First-principles data

rSCAN predicts that Hf2PdAu (Fm-3m) has a N(E) within ~0.2 eV of E_F of 0.982 states/eV per atom and an average electron speed at the Fermi level of 4.550 10⁵ m/s.